formula  symmetry  system  theory  Seebeck coefficient at 900 K (doping 1e+18 per cm³) [μV/K]  Seebeck coefficient at 900 K (doping 1e+19 per cm³) [μV/K]  Seebeck coefficient at 900 K (doping 1e+20 per cm³) [μV/K]
BaGeTeO6  P-31c, No. 163  mobile electrons  r2SCAN+SOC  -553  -356  -173